Simulation summary

The point defect Zn(Mg)^0 (site 2 of 2) in orthorhombic ordered Mg0.5Zn0.5O in Cmmm, No. 65 (24 atoms per supercell, pure elements as reference) was studied in r2SCAN+D3(BJ)-ATM, where its E_f equals 2.97 eV.
Within HSE, the point defect Ga(Al)^0 in tetragonal BaGaAlS4 in P4/nbm, No. 125 (28 atoms per supercell, pure elements as reference) (remark: doubtful: it includes the strain energy of another functional's geometry) is found to have an E_f of 1.11 eV.
The point defect Cd(Hg)^0 (next to 3 S and 1 Te) in monoclinic Cd2Hg2S3Te in Pm, No. 6 (32 atoms per supercell, pure elements as reference) was studied in AM05 (remark: doubtful: it includes the strain energy of another functional's geometry), where its E_f equals -0.75 eV.
The point defect Te(Ti)^0 in trigonal TiMoSe3Te in P3m1, No. 156 (24 atoms per supercell, pure elements as reference) was studied in r2SCAN+D3(BJ), where its E_f equals 4.77 eV.
The point defect V(B)^0 in trigonal Ti2TaB6 in P-31m, No. 162 (27 atoms per supercell, pure elements as reference) was studied in LDA (remark: doubtful: it includes the strain energy of another functional's geometry), where its E_f equals 2.15 eV.
Within GGA-PBEsol, the point defect V(Mg)^0 (12-fold site) in tetragonal Mg8LaZn4 in I4/mmm, No. 139 (52 atoms per supercell, pure elements as reference) (remark: doubtful) is found to have an E_f of 1.28 eV.
The point defect In(Se)^0 (next to 2 Cr and 2 In) in orthorhombic CrIn2Se4 in Imma, No. 74 (28 atoms per supercell, pure elements as reference) was studied in GGA-PBEsol, where its E_f equals 2.06 eV.
Within BEEF-vdW, a neutral Ni vacancy (site 2 of 3) in SrLa2Ni9 in R-3m (36-atom cell, from the pure elements) (remark: doubtful: it includes the strain energy of another functional's geometry) is found to have an E_f of 0.39 eV.
The point defect V(Hf)^0 (next to 10 Cu, 2 Ga and 2 Hf) in orthorhombic Hf2Cu3Ga in Fmmm, No. 69 (36 atoms per supercell, pure elements as reference) was studied in r²SCAN, where its E_f equals 2.68 eV.
Within SevenNet-l3i5 (machine-learned potential), the point defect S(In)^0 (1-fold site) in triclinic In2SiS3 in P-1, No. 2 (36 atoms per supercell, pure elements as reference) (remark: doubtful: it includes the strain energy of another functional's geometry) is found to have an E_f of 0.97 eV.
The point defect V(Pt)^0 (8-fold site) in trigonal LaPt4Ni in P-31m, No. 162 (36 atoms per supercell, pure elements as reference) was studied in r²SCAN, where its E_f equals 2.25 eV.
Within GGA-PBEsol, the point defect V(Ca)^0 (site 1 of 3) in tetragonal Ca5Mg4Al in P4/mmm, No. 123 (40 atoms per supercell, pure elements as reference) (remark: doubtful) is found to have an E_f of 1.27 eV.
The point defect V(Cu)^0 in trigonal Sr2Cu3Al6 in P31m, No. 157 (33 atoms per supercell, pure elements as reference) was studied in r²SCAN, where its E_f equals 0.93 eV.
Within r²SCAN, the point defect V(Cu)^0 in cubic MnPdCu4 in F-43m, No. 216 (24 atoms per supercell, pure elements as reference) is found to have an E_f of 0.80 eV.
Within r2SCAN+rVV10, the point defect V(Ga)^0 (next to 1 Ga and 3 Se) in rhombohedral InGa3Se3S in R3m, No. 160 (32 atoms per supercell, pure elements as reference) is found to have an E_f of 3.17 eV.
A neutral Mg-on-Rh antisite in Mg2RhIn3 in Pmma (24-atom cell, from the pure elements) was studied in GGA-PBEsol (remark: doubtful), where its E_f equals 2.04 eV.
The point defect Rh(Ga)^0 (12-fold site) in triclinic Rh2Ga5 in P-1, No. 2 (28-atom host supercell, Ga-rich regime) was studied in GGA-PBEsol, where its E_f equals 2.16 eV.
The point defect O(i)^0 in orthorhombic strontium thioaluminate (SrAl2S4) in Cccm, No. 66 (28 atoms per supercell, pure elements as reference) was studied in SevenNet-0 (machine-learned potential), where its E_f equals -0.86 eV.
Within MACE-MPA-0 (machine-learned potential), the point defect V(Zn)^0 in tetragonal Tl2ZnSiTe4 in I-42m, No. 121 (32 atoms per supercell, pure elements as reference) is found to have an E_f of 1.63 eV.
Within GGA-PBEsol, the point defect V(Si)^0 in tetragonal Y2SiSe in P4/mmm, No. 123 (32 atoms per supercell, pure elements as reference) is found to have an E_f of 1.74 eV.
The point defect V(In)^0 in tetragonal InSn2Se4 in I-42d, No. 122 (28 atoms per supercell, pure elements as reference) was studied in GGA-PBEsol, where its E_f equals 1.98 eV.
Within GGA-PBEsol, the point defect Cd(i)^0 in tetragonal CdZn2Se3 in I-4m2, No. 119 (30 atoms per supercell, pure elements as reference) is found to have an E_f of 2.52 eV.
The point defect Bi(Te)^0 (next to 3 Bi) in triclinic BiInTe3 in P-1, No. 2 (30 atoms per supercell, pure elements as reference) was studied in LDA (remark: doubtful), where its E_f equals 0.76 eV.
The point defect V(Pd)^0 (site 1 of 4) in monoclinic Ca3Pd8Au in Cm, No. 8 (36 atoms per supercell, pure elements as reference) was studied in r2SCAN+SOC (remark: doubtful: it includes the strain energy of another functional's geometry), where its E_f equals 1.24 eV.
Within SevenNet-0 (machine-learned potential), a neutral I vacancy (site 2 of 2) in KNa2ScI6 in R3 (30-atom cell, from the pure elements) is found to have an E_f of 1.92 eV.
The point defect Ge(i)^0 in monoclinic ordered Sn0.3Ge0.3Si0.4 in Cm, No. 8 (30 atoms per supercell, pure elements as reference) was studied in HSE (remark: doubtful: it includes the strain energy of another functional's geometry), where its E_f equals 3.61 eV.
Within LDA, the point defect V(Ga)^0 in trigonal GaAl3PAs3 in P3m1, No. 156 (32 atoms per supercell, pure elements as reference) (remark: doubtful: it includes the strain energy of another functional's geometry) is found to have an E_f of 3.61 eV.
Within r2SCAN+D3(BJ)-ATM, a neutral Zr-on-Y antisite in Y2ZrO5 in C2/c (32-atom cell, from the pure elements) is found to have an E_f of 2.26 eV.
The point defect V(Mo)^0 (next to 6 Mo and 2 Ti) in tetragonal TiMo8 in I4/mmm, No. 139 (27-atom host supercell, Ti-rich regime) was studied in r2SCAN+rVV10 (remark: doubtful), where its E_f equals 3.70 eV.
The point defect Cu(i)^0 in monoclinic BaPbZr2O6 in Cm, No. 8 (30 atoms per supercell, pure elements as reference) was studied in r²SCAN, where its E_f equals 2.95 eV.
The point defect V(N)^0 in tetragonal Ba2RuN2 in I4/mmm, No. 139 (25 atoms per supercell, pure elements as reference) was studied in vdW-DF-cx (remark: doubtful: it includes the strain energy of another functional's geometry), where its E_f equals 3.26 eV.
Within r²SCAN, the point defect Ag(i)^0 in tetragonal Au12Ag3Cu in P4/mmm, No. 123 (32 atoms per supercell, pure elements as reference) is found to have an E_f of 3.03 eV.